DFT-PBE run on intermetallic MnFe₂Co (#12), uniaxial [100] strain of -3.6% finished: density of states within about 0.2 eV of the Fermi level = 0.995 states/eV per atom, spin polarisation near the Fermi level = 29.58 %, largest spin moment on one atom = 2.360 μB, uniaxial stress, positive in tension = -10.23 GPa
revTPSS run on LuNiC₂ (lutetium nickel carbide) (#38) finished: density of states within about 0.2 eV of the Fermi level = 0.270 states/eV per atom, mean Fermi velocity = 3.977 10⁵ m/s
DFT-PBEsol run on MoGeSi (#107), (001) biaxial strain, ε = +1.5% (remark: doubtful) finished: density of states within about 0.2 eV of the Fermi level = 0.114 states/eV per atom
DFT-PBEsol run on WNi (P4/mmm), -2.4% biaxial strain in the (001) plane (remark: doubtful: the average over energy may be far from the value at the Fermi level itself, and can even change the other way) finished: density of states within about 0.2 eV of the Fermi level = 1.020 states/eV per atom